r²SCAN ΔSCF predicts that an In atom (neighbours O at 2.05, 2.11, 2.14, 2.14, 2.25 and 2.48 Å; nearest metal Ga at 3.11 Å) in amorphous indium gallium oxide with an atomic In:Ga ratio of 1:5 (defect-free, melt-quenched sample 6) (remark: not checked against measurements; a learned potential made the glass) has a core-level In 3d binding-energy shift (relative to its element's mean in the defect-free film) of 0.05 eV. DFT-r2SCAN gives rhodium interstitial in amorphous TiSi2O6 (mean over the most stable site of each cell) (remark: not checked against measurements; a learned potential made the glass) a transition level above valence band (+3/+2) of 0.86 eV, a transition level above valence band (+2/+1) of 1.38 eV, a transition level above valence band (+1/0) of 2.66 eV and a transition level above valence band (0/-1) of 3.27 eV. RPBE predicts that interstitial B at the Σ5 (210)[001] symmetric tilt grain boundary in fcc Cu (one B atom per 0.14 nm² of boundary, pulled along its normal at 0 K with the lateral lattice held, 30-site bicrystal 3.6 Å across at its narrowest with boundaries 12 Å apart, strain counted from the clean bicrystal's length, tension positive) has a normal stress (at 18% strain) of 15.1 GPa, a normal stress (at 21% strain) of 15.8 GPa, a normal stress (at 24% strain) of 16.3 GPa and a normal stress (at 25.5% strain) of 16.4 GPa. PBEsol on HSE06 geometries predicts that a magnesium atom occupying a hafnium lattice site next to a silicon atom occupying a hafnium lattice site in polar orthorhombic HfO2 (Pca21) (charge -1, spin 1/2, about C1 symmetry, nucleus: Hf with 7 O at 2.09 to 2.22 Å, 3.58 Å from the atom with the most spin) (remark: this charge is never the stable one; the electron may be partly the host's own) has a net spin on the atom (in its Voronoi cell) of 0.001 electrons. rev-vdW-DF2 predicts that the band of the O-H stretch of OH bonded to Si (one mode per cell) at the reacting site after the step Hf-O-H* + ZnEt2 → Hf-O-ZnEt* + C2H6 (earlier: HfCl4 binds at O-H and loses Cl as HCl, then H2O replaces the grafted group's Cl with OH, releasing HCl (three times)) on α-cristobalite SiO2(101) slab bearing 4.9 single silanols (≡Si-OH) per square nanometer of surface (in-plane cell area of 1.6 nm²) (remark: not checked against measurements; the product may have lower forms) has an infrared intensity (per cell, field normal to the surface) of 2.6 km/mol. LDA on r²SCAN+rVV10 geometries predicts that a free-standing (101) film of 6 cation layers cut from tetragonal (P42/nmc) ZrO2 (indexed on a 3.6 × 3.6 × 5.2 Å cell, bare, doped with 1 Ca for Zr and 1 O vacancy per 45 Å² cell, dopants in the outermost cation layer) (remark: the same calculation in r2SCAN+rVV10 missed its lab check; the doped film is only metastable with the dopants in the middle; includes a rearrangement of a face with the dopants in the middle) has a segregation energy from the film's middle (negative if favorable) of -1.494 eV per Ca. DFT-r2SCAN gives Rh migration by the vacancy mechanism in AuAl2 (Fm-3m) (on Al's site, paired with a vacancy of Al) a Bader charge of Rh (at the transition state) of -1.06 e, a magnetic moment of Rh (at the transition state) of 0 μB, a relaxation volume (at the transition state) of 1.6 Å³, a shortest Rh-Al distance (at the transition state) of 2.50 Å and a shortest Rh-Au distance (at the transition state) of 2.65 Å. r²SCAN+rVV10 predicts that a 6-layer stack of BN in Ab Bc Ab Ca Ab Bc stacking (sites lettered from the bottom, anions in capitals) (remark: not checked against measurements) has an interlayer binding energy (per interface) of 21.71 meV/Å². DFT-r2SCAN gives an O atom (bonded to 3 In and 1 Ga; 2.79 Å from the defect) at an O vacancy holding one H (charge +1; as H on metal; the missing O was bonded to 2 In and 1 Ga; nearest metals In at 1.9 Å, In at 2.1 Å, Ga at 2.7 Å, Ga at 3.1 Å and Ga at 3.4 Å) in amorphous oxide with a metal composition of In:Ga:Zn = 3:2:1 (remark: such values missed their lab check; a learned potential made the glass) a quadrupole coupling C_Q of ¹⁷O of -1.51 MHz and a field-gradient asymmetry η of 0.39. r²SCAN+rVV10 gives a single Sn adatom on Au(100) (remark: this method missed its lab check on barriers) a hopping diffusion barrier in the easiest direction of 0.744 eV. DFT-r2SCAN gives H trapped at a vacancy of Ni in NiSi2 (Fm-3m) (H next to 2 Si, including the vacancy's formation, H taken from H2 gas, removed Ni referred to the pure element) (remark: not checked against measurements) a solution energy (without zero-point energy) of 3.50 eV and a solution energy (with zero-point energy) of 3.53 eV. DFT-r2SCAN gives cleavage along a (001) plane doped with Co at Mo sites in tetragonal MoSi2 (I4/mmm) (C11b structure, 2.44 Co per nm² or 1 per 4 primitive cells of the plane, neutral cell, cut between atomic planes 1.33 Å apart, with Si outermost on both sides, with Co in the crystal before cleaving) a Bader charge of Co of -0.15 e, a shortest Co-Si distance of 2.572 Å, a magnetic moment of Co of 1.12 μB and an expansion normal to the sheet of -0.05 Å. r²SCAN+rVV10 gives a zero-bias (short-circuit) capacitor with Ru(0001) contacts on both faces of a P42/nmc HfO2(100) layer (8 cation planes thick, clamped to the polar phase's lattice, pseudocubic indices, fourfold axis in the plane along the polar phase's long axis, hcp Ru strained to fit the film, abrupt single-domain model, at the wider of its two interfaces) (remark: not checked against measurements; the electrode is strained by up to 6.4%; the film's middle turned polar; the film reconstructed here) an areal density of contacts from the film's O to the electrode's Ru of 15.3 per nm², a shortest length of contacts from the film's O to the electrode's Ru of 2.04 Å, a mean length of contacts from the film's O to the electrode's Ru of 2.15 Å, an areal density of contacts from the film's Hf to the electrode's Ru of 25.5 per nm², a shortest length of contacts from the film's Hf to the electrode's Ru of 2.90 Å and a mean length of contacts from the film's Hf to the electrode's Ru of 3.39 Å. DFT-r2SCAN gives the Si-terminated fluorite CoSi2(111) / 4 atomic planes of hcp Ti(0001) / Si-terminated fluorite CoSi2(111) junction (stack listed bottom to top, 7:12:7 surface unit cells, maximum strain 1.5%, twist between close-packed rows of successive crystals 11° then 11°, leads aligned) (remark: an idealized interface; a layer is distorted or partly rebuilt) an interlayer spacing (between the Ti and the upper CoSi2) of 1.81 Å, a shortest Ti-Si distance (between the Ti and the upper CoSi2) of 2.46 Å and a shortest Ti-Co distance (between the Ti and the upper CoSi2) of 2.61 Å. RPBE//rev-vdW-DF2 predicts that Al(CH3)3 adsorbed on the mixed aluminum/rhodium-terminated (110) face of RhAl already carrying 15.8 aluminum adatoms per square nanometer (in-plane cell area 1.01 nm²) (remark: the same calculation in rev-vdW-DF2 missed its lab check on clean surfaces) has an adsorption energy (negative if bound) of -0.26 eV and a change in adsorption energy from the clean surface (positive if weaker) of 0.16 eV. PBE0-D3(BJ)/SMD//B3LYP-D4 predicts that the H2O2-induced oxidation in water of the Ga–P linkage in a GaCl2(H2O)–PH2 cluster representing GaP (3 extra explicit H2O, [etchant] = 1 M, multistep oxidation pathway) (remark: this method missed its lab check; the change with temperature is unreliable; B3LYP-D4 and ωB97M-V disagree, so the saddle may be misplaced; the metal has fewer neighbors than in many solids, so may react far more easily than its film; the metal may hold too few waters; ωB97M-V's barriers on metals are below measured ones) has a log10 of the Eyring rate per bond in s⁻¹ (80 °C, 1 mol/L of etchant) of -0.9. DFT-r2SCAN gives a native oxygen interstitial in m-ZrO2 (μ_tot(q = 0) = 0 μB, μ_tot(q = -1) = 1 μB) (remark: a lower electronic state was found; one charge is never the lowest (negative U); one vibration describes it poorly; from an extrapolated curve; such values missed their lab check) a Huang Rhys factor (charge -1, from the geometry of charge 0) of 110. DFT-r2SCAN predicts that an yttrium atom occupying a hafnium lattice site next to an interstitial hydrogen atom in HfZrO4 (Pc) (defect with net charge 0 in the polar orthorhombic polymorph, (001) planes occupied alternately by hafnium and zirconium) (remark: such values missed their lab check) has an initial-state O 1s binding-energy shift from the perfect crystal (one atom 4.9 Å from the defect's centre) of 0.18 eV. rev-vdW-DF2 on r²SCAN+rVV10 geometries gives single Re atom on free-standing monolayer 1H-MoTe2 with one Te of the top layer substituted by O (remark: the same calculation in r2SCAN+rVV10 missed its lab check) a binding energy (at its deepest site, against the free atom, positive if bound) of 5.03 eV, an energy relative to the free atom (at the transition state for passing through) of -3.89 eV, an energy relative to an adatom on the pristine sheet (at its deepest site) of -3.50 eV and an energy relative to an adatom on the pristine sheet (at the transition state for passing through) of -2.36 eV. r²SCAN+rVV10//rev-vdW-DF2 predicts that the reaction Ru(cod)(CO)3* + O* → Ru(cyclo[CCH2CH2CHCHCH2CH2CH])(CO)3* + OH* on Ru(0001) precovered with 7.5 O per nm² (1.59 nm² cell, cod: 1,5-cyclooctadiene) (remark: the same calculation in rev-vdW-DF2 missed its lab check on clean surfaces' barriers; a ligand is bound by another atom than usual) has an activation barrier from the separately adsorbed reactants of 1.83 eV. rev-vdW-DF2 predicts that an ordered monolayer of the alkyne C6H10 (R-C≡CH → RCC* + ½ H2, R = butyl) on bare RuAl(110) surface (Γ = 3.19 molecules nm⁻², 2/cell) (remark: this kind of calculation missed its lab check; r2SCAN+rVV10's magnetism here may be an artefact) has a monolayer thickness (from the uncoated surface's top atom to the molecules', not counting H) of 4.3 Å. rev-vdW-DF2 predicts that the bond-breaking step N2O* → N2* + oxygen adatom on iridium (111) with a preadsorbed PF3 density of 2.9 nm⁻² (in-plane cell area 1.03 nm²) has a N-O distance in the transition state (breaking bond) of 1.51 Å, a magnitude of the transition state's imaginary frequency (rigid slab) of 433 cm-1, a net Bader charge on the adsorbate in the transition state of -0.73 e and a zero-point correction to the forward barrier of -0.03 eV. CCSD(T)//ωB97X-D3(BJ) predicts that the gas-phase dissociative electron attachment e⁻ + LaCl2(NEtMe) → LaCl(NEtMe) + Cl⁻ (remark: not checked against measurements) has a thermochemical threshold energy at 0 K of 1.85 eV. r²SCAN + T-matrix and Boltzmann transport predicts that Sc on Zn's site in ZnInGaO4 (R3m) (ordered model, charge +1, no free-carrier scattering, 1e20 defects/cm³) (remark: this method missed its lab check on dopants that give free carriers; the real, disordered material conducts heat much less well) has a mean phonon-defect scattering rate from the mass change alone (1.5 THz) of 0.053 ns⁻¹ and a mean phonon-defect scattering rate from the mass change alone (2 THz) of 0.20 ns⁻¹. ωB97X-D3(BJ) gives the exchange reaction SiH3OCH3(g) + BH3(g) → SiH4(g) + BH2OCH3(g) a Si-O distance (reacting bond in the first reactant) of 1.65 Å, a Si-O Mayer bond order (reacting bond in the first reactant) of 1.13, a Hirshfeld charge on the Si in the first reactant of 0.38 e, a B-H distance (reacting bond in the second reactant) of 1.20 Å, a B-H Mayer bond order (reacting bond in the second reactant) of 0.98 and a Hirshfeld charge on the B in the second reactant of 0.18 e. PBEsol on HSE06 geometries predicts that a sulfur atom occupying a nitrogen lattice site next to a titanium atom occupying an aluminum lattice site in w-AlN (charge +1, spin 1/2, about Cs symmetry, nucleus: Al with 3 N at 1.85 to 1.86 Å and 1 S at 2.21 Å, 3.79 Å from the atom with the most spin, mean of 2 alike) has a quadrupole coupling eQVzz/h of ²⁷Al of 11.2 MHz and a net spin on the atom (in its Voronoi cell) of 0.010 electrons. DFT-r2SCAN gives a PKA on the Sb sublattice of Sb2Te3 (tetradymite structure, primary knock-on atom coordinated by 6 Te, 140-atom simulation cell at 0 K with the r2SCAN+rVV10 lattice, Miller-Bravais recoil direction [-1 0.13 0.87 0.07], 18° from the nearest bond direction, straight-line path passing 0.9 Å from the Te atom 2.8 Å ahead, single 32.6 eV recoil event) (remark: not checked against measurements) an energy stored in the relaxed damage of 3.13 eV. DD-r²SCAN gives a boron atom occupying a silicon lattice site in hafnon (HfSiO4) (μ_tot(q = 0) = 1 μB, μ_tot(q = -1) = 0 μB) (remark: such values missed their lab check) a relaxation energy (charge 0, from the geometry of charge -1) of 1.34 eV, a Huang Rhys factor (charge 0, from the geometry of charge -1) of 43, an effective phonon energy (charge 0, along the 0/-1 configuration coordinate) of 26 meV, a relaxation energy (charge -1, from the geometry of charge 0) of 2.05 eV, a Huang Rhys factor (charge -1, from the geometry of charge 0) of 43 and an effective phonon energy (charge -1, along the 0/-1 configuration coordinate) of 44 meV. DFT-r2SCAN predicts that Sn on Zr's site in ZrC (Fm-3m) has a Bader charge of Sn of 1.62 e, a magnetic moment of Sn of 0 μB, a relaxation volume of 0.8 Å³ and a shortest Sn-C distance of 2.39 Å. transition-state theory on HSE06-D3(BJ)//r²SCAN+rVV10 predicts that the reaction O-GaEt2* + O3 → O-GaEt(CH2CH2-OOOH)* (oxidant's insertion; following O-H* + GaEt3 → O-GaEt2* + C2H6; the grafted Ga is bonded to one O and one OH of the surface) on hydroxyl-covered β-Ga2O3(010) surface bearing 5.8 terminal and 5.8 bridging OH groups nm⁻² (A = 1.37 nm² per surface cell) (remark: not checked against measurements; a higher saddle may lie on the way; a lower path may exist; an electron probably moves on adsorption; one determinant describes ozone poorly; the surface has already gained unpaired spins) has a log10 of the rate constant of crossing the barrier in s⁻¹ (from the adsorbed state, 100 °C) of -5.0, a log10 of the rate constant of crossing the barrier in s⁻¹ (from the adsorbed state, 200 °C) of -1.3, a log10 of the rate constant of crossing the barrier in s⁻¹ (from the adsorbed state, 300 °C) of 1.2 and a log10 of the rate constant of crossing the barrier in s⁻¹ (from the adsorbed state, 400 °C) of 2.9. r²SCAN ΔSCF predicts that an In atom (with a share of the trapped electrons; neighbours O at 2.14, 2.15, 2.26 and 2.42 Å; nearest metal In at 2.84 Å; 2.02 Å from the defect) at an O vacancy holding one H (charge -1; as H on metal; the missing O was bonded to 3 In and 1 Zn; nearest metals In at 1.6 Å, In at 2.0 Å, Zn at 2.3 Å, In at 2.7 Å and In at 3.6 Å) in amorphous indium zinc oxide with an atomic In:Zn ratio of 1:3 (remark: not checked against measurements; a learned potential made the glass; it may ionize in a larger cell; metals trap two of the electrons, and in HSE06 such forms are almost never as stable as charge +1; without the cell's charged background, about 0.2 eV higher per unit of positive charge) has a core-level In 3d binding-energy shift (relative to its element's mean in the defect-free film) of -0.56 eV. DFT-r2SCAN predicts that an aluminum atom occupying a lanthanum lattice site next to a nitrogen atom occupying an oxygen lattice site in A-type La2O3 (charge -1, on the O site with 4 La at 2.37 to 2.45 Å, atom: O with 1 Al at 1.82 Å and 3 La at 2.52 to 2.61 Å, 1.8 Å from the defect) has a Bader charge of O (ground state) of -1.52 e and a change in the Bader charge of O (from the perfect crystal) of -0.16 e.